Computed values

compound & space group & functional & remark & E_form [eV/atom] \\
\hline
BaY2O4 & Fd-3m & WC & - & -3.5 \\
Hf4AgZnN2 & P-6m2 & PET-MAD-S 1.6 (machine-learned potential) & - & -1.0 \\
Li2NaTa3O9 & P-3m1 & optB86b-vdW & doubtful: it includes the strain energy of another functional's geometry & -2.8 \\
RuPt2Zn & I-4m2 & PET-OMat-S (machine-learned potential) & - & -0.1 \\
AgGeSeS2 & C2/m & rVV10 & - & -0.2 \\
GeV2S4Se2 & P-3m1 & rVV10 & - & -0.6 \\
CaZnAsCl & R-3m & r2SCAN+D3(BJ) & - & -1.5 \\
CaLa2AgAl3Ge2 & Amm2 & PBEsol & - & -0.6 \\
Au2SnSb & R-3m & HSE06 & - & 0.0 \\
Ti4TaCo3 & P4/mmm & PBEsol & - & -0.3 \\
Y3CuAl3Ge2 & P-62m & r2SCAN & - & -0.7 \\
Zr2CuAs4 & P-4m2 & LDA & - & -0.8 \\
Cs4CdHgBr2 & Amm2 & PBEsol & - & -1.0 \\
Zr3Mg2 & R-3m & vdW-DF-C09 & - & 0.1 \\
Ca2PbBr6 & C2/m & revTPSS & doubtful: it includes the strain energy of another functional's geometry & -1.8 \\
Hf2Au3Zn & P4mm & OFR2 & - & -0.4 \\
NbNiPd & I4mm & PBEsol & - & -0.3 \\
Ba4LiZn & P4/mmm & vdW-DF-cx & - & -0.1 \\
Ga2AlBP4 & P3m1 & LDA & doubtful: it includes the strain energy of another functional's geometry & -0.2 \\
K2AgYI6 & R3 & r2SCAN & - & -1.5 \\
Ti3ReAu2 & P4/mmm & r2SCAN+rVV10 & - & -0.5 \\
Ba3SrHf2Se6S2 & C2 & r2SCAN & - & -2.0 \\
AlB2-type YB2 & P6/mmm & HSE06 & doubtful: it includes the strain energy of another functional's geometry & -0.6 \\
Ca2CdZnTe2Se2 & Pmm2 & r2SCAN & - & -1.2 \\